Compound, Symmetry, Case, Theory, Remark, Result
Ba4N2HBr, R-3m, "(11-20)-oriented surface, 8.0 Å thick", LDA, -, electron affinity (EA) 0.39 eV
Ni7Cu2, P-62m, "neutral vacant Ni site (12-fold site), 27-atom supercell, Cu-rich conditions", r2SCAN, -, formation energy E_f 1.35 eV
Y5AuTe4, I4/m, -, PET-OMAD-S (machine-learned potential), -, bulk modulus B_0 61 GPa
Mg2VO3, C2/m, "neutral Mg antisite on the vanadium site, supercell of 48 atoms", mTASK, "doubtful: the run may have ended in a false, metastable or unconverged electronic or spin state", net spin magnetization integrated over the cell 1 μB
L12 TaRh3, Pm-3m, "Mo substituting for Rh, 1 in 24", PBEsol, -, average DOS within approximately ±0.4 eV of the Fermi level 0.628 states/eV per atom
Ca3Sn5, Cmcm, -, SCAN+rVV10, doubtful: it includes the strain energy of another functional's geometry, ΔE_f -0.62 eV atom⁻¹
Ga5AlN3Sb3, Cm, -, MACE-MPA-0 (machine-learned potential), without LO-TO splitting, maximum zone-center phonon frequency (no LO-TO splitting) 505 cm^-1
In5AlSb6, P-4m2, "neutral vacant Sb site (site 3 of 3), supercell of 24 atoms", r²SCAN+SOC, -, calculated HOMO-LUMO gap 0.000 eV
Zr3Co4Ge4, Immm, -, SevenNet-0 (machine-learned potential), -, shear modulus (VRH average) 52.37 GPa; E_VRH 140.8 GPa; Γ-point frequency of the computational cell's topmost phonon branch 251.2 cm^-1; polycrystalline Poisson's ratio ν (Hill average) 0.344; longitudinal sound velocity v_l (polycrystalline) 5.280 km s⁻¹; transverse sound velocity v_t of the polycrystalline aggregate 2.573 km s⁻¹
wolframite-type indium vanadate, P2/c, "Al substituting for In, on 1 of 4 sublattice sites", HSE06, -, calculated max. energy gap near E_F 3.053 eV; calculated HOMO-LUMO gap 3.053 eV
TiTa2W2Mo4, C2/m, "(1 0 0)-oriented surface, 19.2 Å thick", BEEF-vdW, -, average DOS within approximately ±0.2 eV of the Fermi level 0.698 states/eV per atom
MoReSn2S8, P-6m2, -, rVV10, -, ΔE_f -0.36 eV atom⁻¹
CaCrF5, C2/c, "O substituting for F (site 2 of 3), 1 in 20", r2SCAN, -, length of lattice vector a 8.956 Å; unit-cell parameter b 6.432 Å; c lattice constant 7.531 Å; d_avg (doped site to nearest atom) 1.665 Å; volumetric strain based on volume per atom -0.357 %
LaRuSbO6, P312, "(11-20)-oriented surface, 7.9 Å thick", r2SCAN, -, magnetic moment per atom 0.22 μB/atom
CaAg2Ge2, I4/mmm, "(1 0 0)-oriented surface, 4.3 Å thick", r2SCAN, -, workfunction 3.89 eV
Al2AsBi, I-42d, -, r2SCAN, -, ΔE_f -0.29 eV atom⁻¹